* amorphous SiO2 bearing F, in a rearranged configuration, one impact of a neutral 25 eV Xe atom, incident along the surface normal, aim point 0.1 Å from the topmost Si, trajectory 0.89 Å from F (0.8 Å above the top) and 0.10 Å from Si (0.4 Å below the top), T = 0 K: r2SCAN molecular dynamics (remark: not checked against measurements; one trajectory, not a mean; a learned potential made the glass) outgoing angle of the reflected xenon atom with respect to the surface normal 22 °, scattering angle θ of reflected xenon (from the direction of incidence) 158 °